DFT results

Crystal	Space group	Method	Remark	E<sub>mix</sub> (ref. Nb<sub>2</sub>Te and Nb<sub>2</sub>S, both P4/nmm) [meV/atom]
Nb<sub>4</sub>STe	Imma	rev-vdW-DF2	doubtful: it includes the strain energy of another functional's geometry	-12.41
Nb<sub>8</sub>STe<sub>3</sub>	I4mm	HSE12s	doubtful: it includes the strain energy of another functional's geometry	3.444